DFT results

| Formula | Symmetry | Case | Method | Remark | Result |
|---|---|---|---|---|---|
| zinc-blende GeSi | F4̄3m | Ru at the Ge position, ordered model, neutral, 1e20 defects/cm³ | HSE06 (partly with r2SCAN force constants) + T-matrix and Boltzmann transport | the same calculation in r2SCAN missed its lab check; from a small supercell, whose images affect the defect strongly; the real, disordered material conducts heat much less well | average phonon-defect relaxation rate 1/τ at 0.5 THz, force-constant change only 0.0043 ns⁻¹; average phonon-defect relaxation rate 1/τ at 1 THz, force-constant change only 0.065 ns⁻¹; average phonon-defect relaxation rate 1/τ at 1.5 THz, force-constant change only 0.32 ns⁻¹; average phonon-defect relaxation rate 1/τ at 2 THz, force-constant change only 1.3 ns⁻¹; average phonon-defect relaxation rate 1/τ at 3 THz, force-constant change only 37 ns⁻¹; average phonon-defect relaxation rate 1/τ at 4 THz, force-constant change only 35 ns⁻¹ |
| SiI₄ at the mono-H-terminated Si(111) surface, one H per topmost Si | - | coverage 0.87 per nm², intact | r2SCAN+rVV10 | - | net charge of the adsorbed species by Bader partitioning 0.02 e; vacuum level shift ΔE_vac due to adsorption -0.04 eV |
| H-transfer step H₂O₂(ad) + hfac(ad) → OOH(ad) + hfacH(ad) on the (111) facet of Rh | - | Hhfac: hexafluoroacetylacetone (enol), hfac: hexafluoroacetylacetonate | harmonic transition-state theory on optB88-vdW//rev-vdW-DF2 | the same calculation in rev-vdW-DF2 missed its lab check on barriers; a bond is so stretched that an adsorbate may be little more than its pieces | base-10 logarithm of the per-site reverse rate constant in s⁻¹ at 300 °C and unit coverages 8.9 |
| gas-phase reaction e + AsH₂(NH₂) → NH₂⁺ + AsH₂ + 2e | - | - | ωB97M-V//ωB97X-D3(BJ) | not checked against measurements | 0 K thermochemical limit for the reaction 13.80 eV |
| a free-standing (011) film of 12 cation layers cut from antipolar orthorhombic (Pbca) HfO2 | - | indexed on a 10.0 × 5.2 × 5.0 Å cell, bare | r2SCAN+rVV10 | not checked against measurements | average cation Bader charge in cation layer 1 from the surface (averaged over both surfaces) 2.57 e; average cation Bader charge in cation layer 2 from the surface (averaged over both surfaces) 2.64 e; average cation Bader charge in cation layer 3 from the surface (averaged over both surfaces) 2.66 e; average cation Bader charge in cation layer 4 from the surface (averaged over both surfaces) 2.66 e; average cation Bader charge in cation layer 5 from the surface (averaged over both surfaces) 2.66 e; average cation Bader charge in cation layer 6 from the surface (averaged over both surfaces) 2.66 e |
| COOH(ads) on Ir(111) | - | - | r2SCAN+rVV10//rev-vdW-DF2 | the same calculation in rev-vdW-DF2 missed its lab check | formation energy w.r.t. H₂O(g) + CH₄(g) + H₂(g) 1.05 eV |
| adsorbed CH₃C(CH₃)O on Al-terminated Al₃Ti(110) | - | - | detailed balance with unit sticking on rev-vdW-DF2 | this method missed its lab check on binding energies | log10 of the rate constant for desorption in s⁻¹ at 200 °C 6.3; log10 of the rate constant for desorption in s⁻¹ at 300 °C 8.4; log10 of the rate constant for desorption in s⁻¹ at 400 °C 9.9 |
| gaseous TaH3 | - | - | PBE0-D3(BJ) | spin-orbit coupling is treated only roughly | min. d(Ta-H) (central atom–ligand) 1.768 Å; longest Ta–H distance from central atom to ligand 1.788 Å; IAO atomic charge at the Ta center 0.91 e; QTAIM charge on the central Ta 1.52 e |